Crystal, Symmetry, Method, Theoretical least direct gap [eV]
GaSi2P, I-42d, r²SCAN, 0.99